Within a mean-field microkinetic model on RPBE//rev-vdW-DF2 (worse than guessing on published processes), rhodium thermal ALD on the Rh(111) surface by alternating RhCl3 and B2H6 pulses (doses: 10 Pa for 2 s then 100 Pa for 10 s, with 5 s purges) (remark: this model missed its lab check; saturation is unsure, as dense layers rebuild the surface; self-limited growth) is found to have a net Rh growth per cycle (100 °C) of 20 atoms/nm² and a net Rh growth per cycle (200 °C) of 25 atoms/nm².